DFT results

Measurements on unstrained BaTiO3 (P4mm) find an electron mass of 6.5 m_e.
Q: What does LDA give for tetragonal barium titanate (P4mm, No. 99) ((100) biaxial strain, ε = +3%)?
A: The effective mass of electrons is 0.59 m₀.

Q: What does PBE+U give for bismuth vanadate (BiVO$_{4}$) (Cmmm, No. 65) (remark: doubtful: the gap is so narrow that the bands may be inverted)?
A: The effective mass of electrons is 0.48 m₀.

Q: What does PBE give for ordered Mg$_{0.5}$Cd$_{0.5}$Cu$_{2}$SiSe$_{4}$ (Pm, No. 6) ((001) biaxial strain, ε = -2%)?
A: The effective mass of electrons is 0.12 m₀.

Q: What does PBEsol give for YScGa$_{2}$O$_{6}$ (P2$_{1}$/c, No. 14) ((001) biaxial strain, ε = -2%)?
A: The effective mass of electrons is 0.39 m₀.